Computed values

Q: What does RPBE give for an added P atom in orthorhombic TiSi₂ (Fddd, orthorhombic) (on the Si sublattice, displacing the host Si, axes ordered a < b < c) (remark: not checked against measurements; a lower pair with a displaced host atom isn't counted; a host atom left its site as it relaxed; probably only metastable against splitting into two defects)?
A: The ΔE_f relative to the most stable P site (Ti-rich limit set by E_f = 0 for a native defect) is 3.27 eV, the ΔE_f relative to the most stable P site (Si-rich limit set by E_f = 0 for a native defect) is 1.59 eV and the formation energy relative to the most stable P site, at the midpoint of the chemical potential range is 2.43 eV.